DFT results

formula	symmetry	case	functional	remark	result
diamond cubic Si	Fd-3m	interstitial Mn, charge +1, spin 2, about C3v symmetry, nucleus: Si with 4 Si at 2.34 to 2.35 Å, 4.81 Å from the atom with the most spin, mean of 3 alike	r²SCAN on HSE06 geometries	the isotropic part lacks core polarization	isotropic hyperfine interaction with the ²⁹Si nucleus -4.32 MHz; ²⁹Si anisotropic HFCC A<sub>aniso</sub> (A∥ = A<sub>iso</sub> + 2A_aniso) -0.86 MHz
α-quartz SiO2(0001) with 9.7 geminal silanols per nm²	-	etch step (*O)2SiF2 + PF5(g) → (*O)SiF3 + *OPF4 (PF5 breaking the Si-O back bond), 1.44 nm² cell	r²SCAN+rVV10	charges from the smooth valence density	net Bader charge on the O atom involved in the reaction at the transition state -1.55 e; net Bader charge on the Si atom involved in the reaction at the transition state 3.27 e; net Bader charge on the P atom involved in the reaction at the transition state 3.85 e; net Bader charge on the F atom involved in the reaction at the transition state -0.82 e
interstitial N at the metastable form of the coincidence interface of Al-terminated θ-CuAl2(001) with N-terminated WC-type TaN(0001)	-	one solute atom per 1.08 nm², with TaN strained 0.1% and -3.7% to fit a 3:15 surface-cell match at 15° rotation	DFT-r2SCAN	not checked against measurements; an idealized interface, with no sites tried inside the TaN; the clean interface may be only metastable; a lower structure may exist; the fracture surfaces are metastable; the conductor would break within itself first	free-surface segregation energy from an interstitial site in bulk CuAl<sub>2</sub> (negative if bound), solute on the TaN fracture surface 2.12 eV
Pca2_1 Hf<sub>0.5</sub>Zr<sub>0.5</sub>O<sub>2</sub> (101) slab in vacuum (8 cation layers)	-	polar c axis, alternating Hf/Zr planes, 1 × (O → NH) per 37 Å² surface cell on each side	r²SCAN+rVV10	not checked against measurements	effective coordination number (ECN) in cation layer 7, counting from the positively polarised face 6.3; effective coordination number (ECN) in cation layer 8, counting from the positively polarised face 5.0
wurtzite GaN with Mg on 25% of the cation sites and Zr on 25% of the cation sites	-	stress-free, one quasi-random Ga24Mg12Zr12N48 cell, uniform polarization reversal through the layered hexagonal structure	r²SCAN+rVV10	-	saddle-point volume per cation site 24.22 Å3; transition-state c/a ratio 1.301; calculated E<sub>gap</sub> (at the transition state) 1.62 eV
gas-phase dissociative electron attachment e⁻ + Ga(MeCp)Me2 → Ga(MeCp)Me + CH3⁻	-	-	PBE0-D3(BJ)//ωB97X-D3(BJ)	not checked against measurements	thermodynamic threshold energy at 0 K 3.13 eV
SiBrCl<sub>3</sub>* dissociation into SiCl<sub>3</sub>* and Br* on the Si-terminated C49-TiSi<sub>2</sub>(021) surface (a < c < b)	-	-	harmonic transition-state theory on RPBE//rev-vdW-DF2	the saddle is mainly another motion than the bond's breaking; the reactant is unbound in this method, so this means little	log10 of the rate constant of the forward reaction in s⁻¹ at 200 °C 2.2; log10 of the rate constant of the forward reaction in s⁻¹ at 300 °C 4.0; log10 of the rate constant of the forward reaction in s⁻¹ at 400 °C 5.3
one chromium atom on free-standing monolayer 1H-MoSe<sub>2</sub> with a vacancy of one molybdenum and all its six selenium neighbours	-	-	RPBE on r²SCAN+rVV10 geometries	the same calculation in r2SCAN+rVV10 missed its lab check; the empty opening is metastable; a lower state that displaces an atom of the sheet isn't counted	E<sub>sheet</sub> + E<sub>free</sub> atom − E<sub>sheet</sub>+atom at the most stable site 4.33 eV; ΔE<sub>min</sub> (ref. adatom on pristine sheet) -3.68 eV
amorphous InGaZnO<sub>4</sub>	-	H atom (neighbours In at 1.71 Å (which has 3 O), In at 2.33 Å (5 O); nearest O at 2.25 and 2.77 Å) at an O vacancy holding one H (charge -1; as H on metal; the missing O was bonded to 3 In and 1 Zn; nearest metals Zn at 1.6 Å, In at 1.9 Å, In at 2.4 Å, In at 2.4 Å and Ga at 3.5 Å)	LAK on r²SCAN geometries	such values missed their lab check, which had only other elements; a learned potential made the glass; metals trap two of the electrons, and in HSE06 such forms are almost never as stable as charge +1	quadrupolar coupling C_Q(²H) 0.072 MHz; η (EFG) 0.11
a-InGaZnO (In:Ga:Zn = 1:2:1)	-	O atom (bonded to 1 In, 1 Ga and 1 Zn; 2.85 Å from the defect) at an O vacancy holding two H (charge +2; as one H on metal and a hydroxyl; the missing O was bonded to 1 In, 2 Ga and 1 Zn; nearest metals Ga at 1.7 Å, Ga at 2.2 Å, In at 2.4 Å, Zn at 2.5 Å and Zn at 3.6 Å)	HSE06 on r²SCAN geometries	such values missed their lab check; a learned potential made the glass	electric quadrupole coupling constant C_Q of the O-17 nucleus 4.64 MHz
electron-attachment-induced CH<sub>3</sub> loss from gas-phase CH<sub>3</sub>CF<sub>3</sub> giving CF<sub>3</sub>⁻	-	parent molecule: 1,1,1-trifluoroethane	PBE0-D3(BJ)//ωB97X-D3(BJ)	not checked against measurements	thermodynamic threshold energy at 0 K 2.72 eV
β-Si<sub>3</sub>N<sub>4</sub>	-	Al dopant on a Si site (AlSi), in the q = -1 charge state	DFT-PBEsol	its small supercell probably lowers the symmetry	radial distance R of the 3 nearest N atoms from Al 1.83 Å; Al–N stretching force constant for the 3 nearest N neighbors 12.7 eV/Å²; Al–N distance (4th nearest N atom) 1.84 Å; Al–N stretching force constant for the 4th nearest N atom 12.2 eV/Å²
corundum (Al<sub>2</sub>O<sub>3</sub>)	-	Ir at an interstitial site (Ir<sub>i</sub>), M<sub>tot</sub> = 0 μ_B at q = -1, M<sub>tot</sub> = 1 μ_B at q = -2	DFT-HSE06	the same atoms are lower as another defect; such energies were too low in their lab check	vertical optical transition energy for electron ionization at q = -2 3.72 eV; E<sub>em</sub> for hole capture at q = -2 (vertical, if radiative) 4.39 eV
SiHF3 adsorbed on Si-terminated CoSi2(111)	-	-	r²SCAN+rVV10//rev-vdW-DF2	the same calculation in rev-vdW-DF2 missed its lab check	adsorption energy, with more negative values meaning stronger binding -0.23 eV; formation energy taking HF(g), SiH<sub>4</sub>(g) and H<sub>2</sub>(g) as reference states -4.39 eV
Ti in place of Al at the 180° domain wall on (10-10) in wurtzite AlN	-	the zigzag inversion boundary IDB*, charge +1, one defect per 93 Å² of wall	LDA on r²SCAN+rVV10 geometries	not checked against measurements; uncorrected for its images' field, which can attract the wall	defect–wall interaction energy, with attraction counted as positive 0.070 eV; magnitude of ΔE between the domains on either side of the wall 0.000 eV
β phase of the clean GaAs(001)-c(4×4) surface	-	neutral Sb atom on As's site, cell cross-section 1.28 nm² parallel to the surface	rev-vdW-DF2//r²SCAN+rVV10	r2SCAN+rVV10 missed its lab check	segregation energy from the eighth atomic layer to the top atomic layer (negative if favourable) -0.75 eV; segregation energy from the eighth atomic layer to the second atomic layer (a fourfold site next to two anions) (negative if favourable) -0.34 eV; segregation energy from the eighth atomic layer to the second atomic layer (a threefold site next to one anion) (negative if favourable) -0.47 eV; segregation energy from the eighth atomic layer to the fourth atomic layer (negative if favourable) -0.16 eV; segregation energy from the eighth atomic layer to the sixth atomic layer (negative if favourable) 0.02 eV